Simulation summary

Compound & Case & Functional & Remark & Result \\
\hline
the aqueous cleavage of the Si-O bond of Si(OH)F2-OSi(OH)3 (a cluster model of SiO2) by OH⁻ & 3 further explicit waters, etchant at 1 mol/L, associative path & ωB97M-V/C-PCM//B3LYP-D4 & this method missed its lab check & Gibbs free energy barrier at 25 °C (largest rise from the reactants or any preceding minimum) 56.6 kJ/mol; base-10 logarithm of the per-bond Eyring rate in s⁻¹ at 25 °C and an etchant concentration of 1 mol L⁻¹ 2.9 \\
the aqueous cleavage of the Si-O bond of SiF3-OSi(CH3)3 (a cluster model of a silylated oxide or low-k film) by acid hydrolysis with H3O⁺ & 3 further explicit waters, etchant at 1 mol/L, associative path & r²SCAN-D4/SMD//B3LYP-D4 & this method missed its lab check & Gibbs free energy barrier at 25 °C (largest rise from the reactants or any preceding minimum) 70.5 kJ/mol; base-10 logarithm of the per-bond Eyring rate in s⁻¹ at 25 °C and an etchant concentration of 1 mol L⁻¹ 0.4 \\
aqueous cleavage of the Si-N bond of Si(NHSiH3)2F-NHSiH3 (a cluster model of silicon nitride) by water (helped by NH4⁺) & 1 M etchant, 3 more waters treated explicitly, associative channel, distinct from the lowest-lying path found & ωB97M-V/SMD//B3LYP-D4 & this method missed its lab check; ωB97M-V's Si-N barriers are far below those from measured etch rates & Gibbs free energy barrier at 25 °C (largest rise from the reactants or any preceding minimum) 73.0 kJ/mol \\
SiH₂(OH)-Si(SiH₃)₂GeH₃ + HF reaction in water (Si-Si cleavage, SiGe cluster model) & 1 M etchant, 3 more waters treated explicitly, associative channel, distinct from the lowest-lying path found & PBE0-D3(BJ)/SMD//B3LYP-D4 & this method missed its lab check & Gibbs free energy barrier at 25 °C (largest rise from the reactants or any preceding minimum) 67.6 kJ/mol \\
the aqueous cleavage of the Si-N bond of SiF3-N(SiH3)2 (a cluster model of silicon nitride) by F⁻ & 3 further explicit waters, etchant at 1 mol/L, associative path & LC-ωPBE-D3(BJ)/SMD//B3LYP-D4 & this method missed its lab check; ωB97M-V's Si-N barriers are far below those from measured etch rates & Gibbs free energy barrier at 25 °C (largest rise from the reactants or any preceding minimum) 54.9 kJ/mol; base-10 logarithm of the per-bond Eyring rate in s⁻¹ at 25 °C and an etchant concentration of 1 mol L⁻¹ 3.2 \\
reaction in which OH⁻ cleaves the Ge–F bond of [GeF₄-F]⁻ dissolved in water & 3 extra explicit H2O, [etchant] = 1 M, associative pathway & ωB97M-V/C-PCM//B3LYP-D4 & this method missed its lab check; continuum solvation is poor at so high a charge & Gibbs free energy barrier at 25 °C (largest rise from the reactants or any preceding minimum) 65.4 kJ/mol; base-10 logarithm of the per-bond Eyring rate in s⁻¹ at 25 °C and an etchant concentration of 1 mol L⁻¹ 1.3 \\
H₃O⁺-assisted cleavage of the Si-O bond in the HSQ model cluster SiH(OSiH₃)₂-OSiH₃ by aqueous HF & microsolvated by 3 additional H2O, c(preassociated etchant) = 1 mol/L, associative path & ωB97M-V/C-PCM//B3LYP-D4 & this method missed its lab check & Gibbs free energy barrier at 25 °C (largest rise from the reactants or any preceding minimum) 85.6 kJ/mol; log10 of the reaction rate per bond in 1/s from the Eyring equation at 25 °C with the preassociated etchant complex at 1 M -2.2 \\
HF-induced splitting of GeH(SiH₃)F-SiH₃ (SiGe model cluster) at its Ge–Si bond under aqueous conditions & plus 3 explicit H2O, etchant conc. 1 M, proceeding directly with no adduct on a path other than the lowest found & ωB97M-V/SMD//B3LYP-D4 & this method missed its lab check; ωB97M-V's barriers for Ge and SiGe are far above those from measured etch rates & Gibbs free energy barrier at 25 °C (largest rise from the reactants or any preceding minimum) 155.1 kJ/mol \\
hydrolytic cleavage of the hafnium–oxygen bond of the HfO₂ model compound Hf(OH)₃-OHf(OH)₃ facilitated by aqueous NH₃ & extra explicit H2O: 3, etchant: 1 mol/L, reaction type: hydrolysis & LC-ωPBE-D3(BJ)/SMD//B3LYP-D4 & this method missed its lab check; the metal has fewer neighbors than in many solids, so may react far more easily than its film; the metal may hold too few waters; ωB97M-V's barriers on metals are below measured ones; forms with a further bridge, which can be much lower, were left out & Gibbs free energy barrier at 25 °C (largest rise from the reactants or any preceding minimum) 58.8 kJ/mol; base-10 logarithm of the per-bond Eyring rate in s⁻¹ at 25 °C and an etchant concentration of 1 mol L⁻¹ 2.5 \\
aqueous-phase hydrolysis of the Si-O linkage by H₃O⁺ in the Si(OH)₃-OSi(OH)₃ cluster representing SiO₂ & 1 M etchant, 3 more waters treated explicitly, associative channel, distinct from the lowest-lying path found & DLPNO-CCSD(T)/CBS//B3LYP-D4 plus ωB97M-V/SMD solvation & this method missed its lab check; probably too high, as the hydronium must stay beside the bond & Gibbs free energy barrier at 25 °C (largest rise from the reactants or any preceding minimum) 97.5 kJ/mol \\
aqueous reaction Zn(OH)(H₂O)₂-OGa(OH)₂(H₂O) + H₃PO₄ (Zn-O scission, cluster model of In, Ga, Zn or Sn oxide, e.g. IGZO, ITO) & 3 added explicit waters, c(etchant) = 1 mol/L, via initial addition of the new group to the metal & r²SCAN-D4/SMD//B3LYP-D4 & this method missed its lab check; the metal has fewer neighbors than in many solids, so may react far more easily than its film; the metal may hold too few waters; ωB97M-V's barriers on metals are below measured ones; forms with a further bridge, which can be much lower, were left out & Gibbs free energy barrier at 25 °C (largest rise from the reactants or any preceding minimum) 17.8 kJ/mol; base-10 logarithm of the per-bond Eyring rate in s⁻¹ at 25 °C and an etchant concentration of 1 mol L⁻¹ 9.7 \\
Si-N bond breaking by H2O (HF-assisted, aqueous, Si3N4 cluster model Si(NHSiH₃)₃-NH₂) & 1 M etchant, 3 more waters treated explicitly, associative channel, distinct from the lowest-lying path found & ωB97M-V/C-PCM//B3LYP-D4 & this method missed its lab check; ωB97M-V's Si-N barriers are far below those from measured etch rates & Gibbs free energy barrier at 25 °C (largest rise from the reactants or any preceding minimum) 85.4 kJ/mol \\
the aqueous oxidation of the Ge-H bond of GeH(SiH3)(OH)-H (a cluster model of SiGe) by HO2⁻ & 3 further explicit waters, etchant at 1 mol/L, multistep oxidation & LC-ωPBE-D3(BJ)/SMD//B3LYP-D4 & this method missed its lab check; ωB97M-V's barriers for Ge and SiGe are far above those from measured etch rates & Gibbs free energy barrier at 25 °C (largest rise from the reactants or any preceding minimum) 138.5 kJ/mol; base-10 logarithm of the per-bond Eyring rate in s⁻¹ at 25 °C and an etchant concentration of 1 mol L⁻¹ -11.5 \\
the aqueous cleavage of the Si-O bond of SiF2-O in the ring SiF2O(SiH2O)2 (a cluster model of strained SiO2) by HF2⁻ & 3 further explicit waters, etchant at 1 mol/L, associative path & ωB97M-V/SMD//B3LYP-D4 & this method missed its lab check & Gibbs free energy barrier at 25 °C (largest rise from the reactants or any preceding minimum) 18.1 kJ/mol; base-10 logarithm of the per-bond Eyring rate in s⁻¹ at 25 °C and an etchant concentration of 1 mol L⁻¹ 9.6; base-10 logarithm of the second-order rate constant per bond in L/(mol·s) from the Eyring equation at 25 °C and infinite dilution 9.6 \\
reaction of the OH⁻ anion with SiH(GeH₃)(SiH₃)–GeH₃ (model compound for SiGe) that cleaves the Si–Ge linkage in water & 3 additional explicit water molecules, 1 M etchant, direct pathway without adduct formation & PBE0-D3(BJ)/SMD//B3LYP-D4 & this method missed its lab check; ωB97M-V's barriers for Ge and SiGe are far above those from measured etch rates & Gibbs free energy barrier at 25 °C (largest rise from the reactants or any preceding minimum) 71.7 kJ/mol; base-10 logarithm of the per-bond Eyring rate in s⁻¹ at 25 °C and an etchant concentration of 1 mol L⁻¹ 0.2 \\
F⁻ attack on a Si(OSiH₃)₂F-OSiH₃ cluster representing SiO₂ with Si–O bond rupture in aqueous medium & 1 M etchant, 3 more waters treated explicitly, associative channel, distinct from the lowest-lying path found & LC-ωPBE-D3(BJ)/SMD//B3LYP-D4 & this method missed its lab check & Gibbs free energy barrier at 25 °C (largest rise from the reactants or any preceding minimum) 85.9 kJ/mol \\
Si-N bond scission by aqueous HCl in Si(NH₂)₃-NHSiH₃ (a model cluster for Si3N4) & direct mechanism without adduct formation, not the lowest-energy route found, 3 extra explicit waters, 1 mol L⁻¹ pre-associated etchant & LC-ωPBE-D3(BJ)/SMD//B3LYP-D4 & this method missed its lab check; ωB97M-V's Si-N barriers are far below those from measured etch rates & Gibbs free energy barrier at 25 °C (largest rise from the reactants or any preceding minimum) 142.8 kJ/mol \\
Si-N cleavage reaction in silicon nitride wet etching by aqueous H₂F₃⁻ (model cluster Si(NH₂)₃-NH₂) & 3 extra explicit H2O, [etchant] = 1 M, associative pathway & PBE0-D3(BJ)/SMD//B3LYP-D4 & this method missed its lab check; ωB97M-V's Si-N barriers are far below those from measured etch rates & Gibbs free energy barrier at 25 °C (largest rise from the reactants or any preceding minimum) 24.7 kJ/mol; base-10 logarithm of the per-bond Eyring rate in s⁻¹ at 25 °C and an etchant concentration of 1 mol L⁻¹ 8.5 \\
breaking of the Si–N bond by aqueous H₃PO₄ in a Si(OSiH₃)₂(NH₂)-NHSiH₃ cluster representing silicon oxynitride & 3 extra explicit H2O, [etchant] = 1 M, associative pathway & ωB97M-V/SMD//B3LYP-D4 & this method missed its lab check; probably overstates the barrier, as another protonated group would leave first; ωB97M-V's Si-N barriers are far below those from measured etch rates & Gibbs free energy barrier at 25 °C (largest rise from the reactants or any preceding minimum) 23.8 kJ/mol; base-10 logarithm of the per-bond Eyring rate in s⁻¹ at 25 °C and an etchant concentration of 1 mol L⁻¹ 8.6 \\
the aqueous cleavage of the Si-N bond of Si(OH)3-N(CH3)2 (a cluster model of SiCN) by OH⁻ & 3 further explicit waters, etchant at 1 mol/L, an alternative to the lowest path found, direct path with no adduct & LC-ωPBE-D3(BJ)/SMD//B3LYP-D4 & this method missed its lab check; ωB97M-V's Si-N barriers are far below those from measured etch rates & Gibbs free energy barrier at 25 °C (largest rise from the reactants or any preceding minimum) 64.5 kJ/mol \\
aqueous cleavage of the Si-Si bond of SiH(OH)-SiH2 in the ring SiH(OH)(SiH2)3 (a cluster model of amorphous silicon) by OH⁻ & plus 3 explicit H2O, etchant conc. 1 M, proceeding directly with no adduct on a path other than the lowest found & r²SCAN-D4/SMD//B3LYP-D4 & this method missed its lab check & Gibbs free energy barrier at 25 °C (largest rise from the reactants or any preceding minimum) 58.1 kJ/mol \\
Si-Si bond cleavage in Si(OH)₃-SiH₃ (a cluster model of silicon) by HF₂⁻ in aqueous solution & 1 M etchant, 6 more waters treated explicitly, associative channel, distinct from the lowest-lying path found & ωB97M-V/SMD//B3LYP-D4 & this method missed its lab check & Gibbs free energy barrier at 25 °C (largest rise from the reactants or any preceding minimum) 66.6 kJ/mol \\
aqueous cleavage of the Hf-N bond of Hf(NH2)3-NHHf(NH2)3 (a cluster model of a nitrogen-rich nitride of Hf) by F⁻ & 3 additional explicit waters, etchant concentration 1 mol L⁻¹, via initial coordination of the entering ligand to the metal, not the lowest route located & ωB97M-V/C-PCM//B3LYP-D4 & this method missed its lab check; the metal has fewer neighbors than in many solids, so may react far more easily than its film; the metal may hold too few waters; ωB97M-V's barriers on metals are below measured ones; forms with a further bridge, which can be much lower, were left out & Gibbs free energy barrier at 25 °C (largest rise from the reactants or any preceding minimum) 22.7 kJ/mol \\
the aqueous oxidation of the In-As bond of In(OH)2(H2O)-AsH2 (a cluster model of InAs) by Br2 & 3 further explicit waters, etchant at 1 mol/L, multistep oxidation & ωB97M-V/C-PCM//B3LYP-D4 & this method missed its lab check; another path, with a much lower barrier, may be taken instead; rough, as its top isn't a saddle; the metal has fewer neighbors than in many solids, so may react far more easily than its film; the metal may hold too few waters; ωB97M-V's barriers on metals are below measured ones & Gibbs free energy barrier at 25 °C (largest rise from the reactants or any preceding minimum) 16.9 kJ/mol; base-10 logarithm of the per-bond Eyring rate in s⁻¹ at 25 °C and an etchant concentration of 1 mol L⁻¹ 9.8 \\